Compound; Case; Theory; Remark; Bulk in-plane stress parallel to the 5.26 Å cell axis at the film's strain (negative if compressive) [GPa]; Normal stress in the film plane at 90° to the 5.26 Å cell edge for bulk material under identical strain (compression negative) [GPa]; Absolute in-plane shear stress of the equally strained bulk along the 5.26 Å lattice vector [GPa]
a free-standing (100) film of 8 cation layers cut from tetragonal (P42/nmc) Hf0.5Zr0.5O2; indexed on a 3.6 × 3.6 × 5.2 Å cell, Hf and Zr in alternate planes, at +1.5% biaxial strain, bare; r²SCAN+rVV10; not checked against measurements; 4.48; 3.47; 0.04